Computed values

Formula, Space group, Theory, G-modulus [GPa], Young's modulus of elasticity [GPa]
WK3O5, #62, r2SCAN+U, 13, 34